First-principles data

HSE06 (partly with r2SCAN force constants) + T-matrix and Boltzmann transport run on B4 ZnO, substitutional manganese on the zinc site, neutral defect with 5 unpaired electrons, concentration 1 × 10²⁰ cm⁻³, directionally averaged (remark: the same calculation in r2SCAN missed its lab check; leaves out scattering by the defect's spin or reorientation) finished: phonon thermal conductivity at 300 K with mean free paths limited to 20 nm by boundary scattering = 10.8 W m⁻¹ K⁻¹, phonon thermal conductivity at 300 K with mean free paths limited to 100 nm by boundary scattering = 22.0 W m⁻¹ K⁻¹, phonon thermal conductivity at 300 K with mean free paths limited to 1000 nm by boundary scattering = 38.2 W m⁻¹ K⁻¹
DFT-HSE06 run on hexagonal La2O3, substitutional zirconium on the lanthanum site complexed with an oxygen-site vacancy, charge -2, spin 3/2, on the O site with 4 La at a mean 2.39 Å, about C3v symmetry, nucleus: La with 6 O at 2.39 to 2.99 Å, with the most spin, mean of 3 alike finished: spin-up minus spin-down electron count in the atom's Voronoi cell = 0.453 electrons, integrated s spin density inside the atomic PAW sphere = 0.006 electrons, p-orbital spin population in the atom's PAW sphere = 0.020 electrons, integrated d spin density inside the atomic PAW sphere = 0.163 electrons, f-orbital spin population in the atom's PAW sphere = 0.023 electrons
LC-ωPBE-D3(BJ)/SMD//B3LYP-D4 run on formation of ScF(OH)(OOH)(H2O) and Sc(OH)2(NH2)(H2O) from H2O2 and Sc(OH)2(NHScF(OH)(H2O))(H2O) in aqueous solution, undissociated solutes at 1 mol L⁻¹ in pure water, no explicit solvent molecules (remark: checked against only a few measurements) finished: Gibbs free energy of reaction at 25 °C = -57.8 kJ mol⁻¹
LAK on r2SCAN geometries run on amorphous phase of In-Ga-Zn-O with 1:3:6 cation stoichiometry, Zn atom (neighbours O at 1.93, 1.95, 2.02, 2.25 and 2.32 Å; nearest metal Ga at 2.99 Å; 5.19 Å from the defect) at an O vacancy holding one H (charge 0; as H on metal; the missing O was bonded to 2 Ga and 2 Zn; nearest metals Ga at 1.8 Å, Ga at 2.1 Å, Zn at 2.5 Å, Zn at 2.9 Å and Zn at 2.9 Å) (remark: not checked against measurements; a learned potential made the glass; the isotropic part lacks core polarization; this form is never the stable one in HSE06) finished: ⁶⁷Zn isotropic hf coupling = 15.0 MHz, smallest-magnitude principal value of the ⁶⁷Zn hyperfine tensor = 14.2 MHz, intermediate-magnitude principal value of the ⁶⁷Zn hyperfine tensor = 14.4 MHz, zinc-67 principal hyperfine parameter A of largest magnitude = 16.3 MHz